Computed values

Crystal	Symmetry	Case	Functional	Remark	Result
bare α-Al2O3(0001)	-	Cl atom (bonded to Sn; one of 2 alike) of intact adsorbed SnCl4, coverage 0.73 per nm²	HSE06 ΔSCF on r2SCAN+rVV10 geometries	not checked against measurements; partly dissociated, with a bond stretched by over 18%; at best metastable, as a reacted form is lower	Cl 2p3/2 binding energy shift relative to Cl bonded to Sn in gas-phase SnCl4 -3.20 eV
a-In–Ga–Zn–O with cation ratio In:Ga:Zn = 3:1:1	-	In atom (bonded to 6 O at 2.10 to 2.34 Å), defect-free, quenched sample 6	HSE06 on r2SCAN geometries	such values missed their lab check, which had only other elements; a learned potential made the glass	quadrupole coupling constant C_Q of ¹¹⁵In 184 MHz
4H-SiC	P63mc	Sc on Si's site next to a vacancy of C, 4H polytype, charge 0, spin 1/2, on the hexagonal site of C and the quasi-cubic site of Si, about Cs symmetry	hybrid DFT (HSE06)	-	integrated spin density summed over all C sites 0.25 electrons; integrated spin density summed over all Sc sites 0.16 electrons; integrated spin density summed over all Si sites 0.60 electrons
cation-codoped polar orthorhombic ZrO2 containing Ba (3.12% of cation sites) and Ta (6.25% of cation sites)	-	stress-free, one quasi-random Zr29Ta2BaO64 cell, uniform polarization reversal through the tetragonal structure	DFT (r2SCAN)	not checked against measurements	barrier height for polarization switching 44.4 meV per formula unit; energy difference between the reversed and initial states at fixed dopant positions -6.2 meV per formula unit; spontaneous polarization Ps (half the switched charge along c) 51.1 μC cm⁻²
monoclinic zirconia	-	strontium-on-zirconium substitution complexed with a niobium-on-zirconium substitution, charge 0, spin 1/2, about C1 symmetry, nucleus: Nb with 7 O at 1.83 to 2.30 Å, part of the defect, 3.92 Å from the atom with the most spin	r2SCAN on HSE06 geometries	not checked against measurements; this charge is never the stable one; the sign means little, as η is near 1	⁹³Nb NQCC 84.5 MHz
grain boundary diffusion of B along the Σ3(112)[1-10] symmetric tilt boundary of fcc Ir	-	-	DFT (r2SCAN)	this method missed its lab check	energy of the segregated solute minus that at its most stable site in bulk Ir -1.59 eV
hafnon (hafnium silicate)	-	germanium-on-hafnium substitution, charge +1, spin 1/2, about C1 symmetry, nucleus: Hf with 8 O at 2.06 to 2.37 Å, 2.16 Å from the atom with the most spin	PBEsol on HSE06 geometries	the isotropic part lacks core polarization	¹⁷⁷Hf Fermi contact hyperfine interaction -11.0 MHz; axial part (A∥ − A_iso)/2 of the ¹⁷⁷Hf hyperfine tensor 0.21 MHz
reaction MoO2Br2(g) + 5 SiH2I2(g) → MoSi2(s) + SiBr2(g) + 2 SiO(g) + 5/2 H2(g) + 5 HI(g) + 5 I(g)	-	-	CCSD(T) with measured sublimation enthalpies and rev-vdW-DF2's formation energy of the solid	-	ΔH_rxn(298 K) 12.02 eV